Simulation summary

formula  system  method  remark  result
hydrogenated amorphous silicon (a-Si:H) containing 10% hydrogen (H<sub>12</sub>Si<sub>108</sub> supercell)  reaction Si-Si + H2O → Si-OH + H-Si of one molecule with one Si-Si bond, mean over 3 typical bonds  r2SCAN+rVV10  barely checked against measurements; a learned potential made the glass; probably about 0.2 eV too low, to judge by coupled cluster on molecules; many such bonds gave no path; at some sites a higher saddle may lie on the way  barrier to reaction from the molecule's energetically most favourable state beside the bond 1.02 eV
bare Mo(110)  reaction MoOCl4 → MoCl4* + O* at a full inhibitor layer of aniline (bound by aniline → C6H6N* + ½ H2; 2.6 per nm²), 1.54 nm² cell  optB88-vdW//r2SCAN+rVV10  not checked against measurements; from a constrained structure, not a true saddle; the adsorbed precursor is ionized, so this holds only at about one per cell  E<sub>a</sub> from the adsorbed state 1.69 eV
Si0.5Ge0.5(100)-(2×1), with one H on each dimer atom  etch step (*Ge)(*GeH)(*Si)SiH + HF(g) → (*GeH)(*Si)SiHF + *GeH (HF breaking the Si-Ge back bond), at the Si that starts bonded to H at 1.49, Si at 2.36, Ge at 2.40 and Ge at 2.45 Å, whose 2.40 Å bond breaks, 1.22 nm² cell  RPBE//r2SCAN+rVV10  r2SCAN+rVV10 missed its lab check on barriers; one random arrangement of the alloy  energy barrier from the adsorbed reactants to the transition state 1.55 eV; E<sub>TS</sub> (relative to separated reactants) 1.56 eV; reverse activation energy 1.50 eV
bare Ru(0001) surface  reaction C2H5S* → C2H4 + SH* at a full inhibitor layer of ethanethiol (bound by EtSH → C2H5S* + ½ H2; 6.3 per nm²), 1.57 nm² cell  r2SCAN+rVV10  this method missed its lab check on layers' densities and losses; a higher saddle may lie on the way; the path was followed in a higher electronic state; the saddle covers only part of the step  activation barrier 1.66 eV
(2×1)-reconstructed Si(100) carrying one F on every dimer atom  etch step (*Si)2(*SiF)Si• + CH3F(g) → (*Si)2(*SiF)SiF + CH3(g) (the dangling bond taking F from CH3F), 1.18 nm² cell  rev-vdW-DF2//r2SCAN+rVV10  r2SCAN+rVV10 missed its lab check on barriers; a higher saddle may lie on the way; a lower path may exist; a structure isn't fully relaxed; its electronic state is in doubt; semilocal DFT tends to lower or remove radicals' barriers  intrinsic activation energy (relative to the adsorbed reactant) 0.50 eV; E<sub>TS</sub> relative to the separated reactants 0.10 eV; backward barrier from the adsorbed product state 0.93 eV; overall barrier height with desorption, max(E<sub>j</sub> − E<sub>i</sub>) for state j after state i 0.50 eV
bare Cu(111) surface  reaction SiH2Cl* → SiH2* + Cl* (further dissociation; following SiH2Cl2 → SiH2Cl* + Cl*; the grafted Si is bonded to three Cu of the surface), 0.88 nm² cell  rev-vdW-DF2//r2SCAN+rVV10  not checked against measurements  activation energy 0.35 eV; reverse activation energy 0.18 eV
AlN(11-20) clean surface  reaction In(CH3)3(g) → In(CH3)2* + CH3* (dissociative adsorption; In(CH3)2 goes to the N atom and CH3 to the Al atom) at two bonded surface atoms (bare Al and bare N), 1.07 nm² cell  ωB97M-V//r2SCAN+rVV10  r2SCAN+rVV10 missed its lab check on barriers; a lower path may exist; the saddle covers only part of the step  activation barrier from the adsorbed state 0.30 eV; TS energy vs. separated reactants -1.98 eV
α-cristobalite SiO<sub>2</sub>(101) with 4.9 Q3 silanols (single Si-OH) per nm²  reaction O-H* + P(NMe2)3 → O-P(NMe2)2* + HNMe2 (first ligand exchange), 1.63 nm² cell  HSE06-D3(BJ)//r2SCAN+rVV10  r2SCAN+rVV10 missed its lab check on barriers  activation barrier from the adsorbed state 1.23 eV; TS energy vs. separated reactants 0.22 eV; reverse activation barrier with an intermediate as starting state 1.49 eV; overall kinetic barrier for reaction and desorption (largest cumulative climb between any state and a later one) 1.23 eV
Cl-covered Ge(111)  reaction SiCl2(g) + Cl* → SiCl3* (insertion in a surface bond) at a surface Ge atom, 1.25 nm² cell  r2SCAN+rVV10  not checked against measurements  activation barrier from the adsorbed state 0.43 eV; TS energy vs. separated reactants 0.15 eV; reverse activation energy 1.84 eV; overall reaction barrier, maximum energy rise from any state to a subsequent state 0.43 eV
OH-terminated amorphous Al<sub>2</sub>O<sub>3</sub> (7.2 OH nm⁻²)  reaction C6H6O3P* + H* → PhPO3H2 at a full inhibitor layer of phenylphosphonic acid (bound by PhPO3H2 + OH* → PC6H6O3* + H2O; 3.6 per nm²), 1.11 nm² cell  rev-vdW-DF2//r2SCAN+rVV10  r2SCAN+rVV10 missed its lab check on layers' densities and losses; one patch of a glass that a learned potential made; the saddle may be that of another motion; the slab has a lower form  activation barrier 1.64 eV
OH-terminated amorphous TiO<sub>2</sub> (4.1 OH nm⁻²)  reaction C4H12NOSi* + H2 → C4H13NOSi + H* at a full inhibitor layer of bis(dimethylamino)dimethylsilane (bound by SiMe2(NMe2)2 + H* → SiC4H12N* + C2H7N; 2.0 per nm²), 1.46 nm² cell  rev-vdW-DF2//r2SCAN+rVV10  r2SCAN+rVV10 missed its lab check on layers' densities and losses; one patch of a glass that a learned potential made  E<sub>a</sub> from the adsorbed state 1.73 eV; apparent activation energy relative to the separated reactants 1.68 eV; energy change of reaction from isolated reactants to adsorbed products 1.56 eV; reaction energy between isolated reactants and isolated products 2.41 eV; reaction energy for desorption of the gaseous product 0.85 eV
F-covered Nb(110) (0.8 F atoms per nm² on the terrace)  etch step *NbF3 + *F → NbF4(g) (the Nb is an adatom, and takes F from the terrace), 1.23 nm² cell  r2SCAN+rVV10  not checked against measurements; a higher saddle may lie on the way  activation energy 0.63 eV; backward barrier from the adsorbed product state 0.04 eV
hydrogenated amorphous silicon carbide (a-SiC:H, 42 at.% H, Si<sub>40</sub>C<sub>44</sub>H<sub>60</sub> cell)  reaction Si-H + H2O → Si-OH + H2 of one molecule with one Si-H bond, at the bond with the lowest transition state found  r2SCAN on r2SCAN+rVV10 geometries  barely checked against measurements; the glass is a bond-switching model; probably about 0.2 eV too low, to judge by coupled cluster on molecules  barrier to reaction from the molecule's energetically most favourable state beside the bond 1.44 eV
bare TiN(100) slab  reaction Mo(C6H6)2 → C12H11Mo* + H* (by C-H scission, with the H going to the surface's N), 1.16 nm² cell  rev-vdW-DF2//r2SCAN+rVV10  r2SCAN+rVV10 missed its lab check on barriers  E<sub>a</sub> from the adsorbed state 1.15 eV
amorphous Si<sub>3</sub>N<sub>4</sub> with surface densities of 4.3 NH<sub>2</sub> and 4.3 NH per nm²  reaction N-H* + butanal → N-(butanal·H)*, 1.16 nm² cell  optB88-vdW//r2SCAN+rVV10  r2SCAN+rVV10 missed its lab check on barriers; its edge-sharing tetrahedra may be unusually reactive; one patch of a glass that a learned potential made; the slab has a lower form  E<sub>a</sub> from the adsorbed state 0.74 eV; apparent activation energy relative to the separated reactants -0.06 eV
adsorbate-free (111) surface of CoSi<sub>2</sub> whose outermost trilayer is Si-Co-Si  reaction SiMe3(NMe2) → C5H14NSi* + H* (by C-H scission; SiMe3(NMe2) = (dimethylamino)trimethylsilane), 1.10 nm² cell  RPBE//r2SCAN+rVV10  r2SCAN+rVV10 missed its lab check on barriers  E<sub>a</sub> from the adsorbed state 0.29 eV; apparent activation energy relative to the separated reactants 0.74 eV
amorphous Ta2O5 with 4.7 OH per nm²  reaction O-H* + MoOCl4 → O-MoCl4(OH)*, 1.27 nm² cell  optB88-vdW//r2SCAN+rVV10  r2SCAN+rVV10 missed its lab check on barriers; includes a surface proton's move; one patch of a glass that a learned potential made; the slab has a lower form  E<sub>a</sub> from the adsorbed state 0.80 eV
a-HfSiO<sub>4</sub>  reaction Hf-O + H2 → Hf-H + H-O of one molecule with one Hf-O bond, at the bond with the lowest transition state found  PBE0-D3(BJ) on r2SCAN+rVV10 geometries  barely checked against measurements; a learned potential made the glass; probably about 0.2 eV too low, to judge by coupled cluster on molecules; the search is unsure in glasses with a metal; the attacked bond doesn't fully break  barrier to reaction from the molecule's energetically most favourable state beside the bond 0.98 eV
H-covered 4H-SiC(000-1) with bilayer steps  reaction Al(CH3)3(g) + H* → Al(CH3)2* + CH4(g) (exchange with a surface group; the two bonds swap partners) at a surface Si atom at a step's edge, 2.62 nm² cell  HSE06-D3(BJ)//r2SCAN+rVV10  not checked against measurements  activation barrier from the adsorbed state 1.83 eV; TS energy vs. separated reactants 0.95 eV; backward barrier from the adsorbed products 1.47 eV; overall kinetic barrier for reaction and desorption (largest cumulative climb between any state and a later one) 1.83 eV
Si<sub>36</sub>N<sub>22</sub>C<sub>28</sub>H<sub>54</sub> model of a-SiCN:H at 39 at% H  reaction Si-CH3 + H2S → Si-SH + CH4 of one molecule with one Si-CH3 bond, at the bond with the lowest transition state found  r2SCAN on r2SCAN+rVV10 geometries  barely checked against measurements; the glass is a bond-switching model; probably about 0.2 eV too low, to judge by coupled cluster on molecules; a higher saddle may lie on the way  barrier to reaction from the molecule's energetically most favourable state beside the bond 1.61 eV
adsorbate-free amorphous HfO<sub>2</sub>  etch step *Hf + *OH + HF(g) → *Hf-F + H2O(g) (HF turning OH into H2O; once the site has reacted with 1 HF), 1.19 nm² cell  ωB97M-V//r2SCAN+rVV10  not checked against measurements; one patch of a glass that a learned potential made  intrinsic activation energy (relative to the adsorbed reactant) 0.27 eV; E<sub>TS</sub> relative to the separated reactants -0.21 eV; backward barrier from the adsorbed product state 0.24 eV; overall barrier height with desorption, max(E<sub>j</sub> − E<sub>i</sub>) for state j after state i 0.40 eV
ZnF<sub>2</sub>(110) surface  ligand transfer F* + Hhfac → hfac* + HF, which hands hfac to a top Zn atom (originally bonded to 5 F), 1.65 nm² cell  HSE06-D3(BJ)//r2SCAN+rVV10  r2SCAN+rVV10 missed its lab check on barriers; a lower path may exist; no saddle was found; the product has a lower form  intrinsic activation energy (relative to the adsorbed reactant) 1.03 eV; overall barrier height with desorption, max(E<sub>j</sub> − E<sub>i</sub>) for state j after state i 1.03 eV
clean InP(001)-2×4 with mixed dimers  reaction H2S(g) → SH* + H* (dissociative adsorption; SH goes to the In atom and H to the P atom) at the two atoms of one dimer (bare In and bare P), 2.77 nm² cell  rev-vdW-DF2//r2SCAN+rVV10  r2SCAN+rVV10 missed its lab check on barriers  activation barrier from the adsorbed state 0.33 eV; TS energy vs. separated reactants -0.13 eV; reverse activation energy 0.85 eV
amorphous MoO<sub>3</sub>, OH coverage 4.1 nm⁻² (native MoOx model)  reaction Hf(NMe2)4 → Hf(NMe2)3* + NMe2* (Hf(NMe2)4 = tetrakis(dimethylamido)hafnium), 1.46 nm² cell  optB88-vdW//r2SCAN+rVV10  r2SCAN+rVV10 missed its lab check on barriers; an electron probably moves on adsorption; from a constrained structure, not a true saddle; one patch of a glass that a learned potential made  E<sub>a</sub> from the adsorbed state 0.88 eV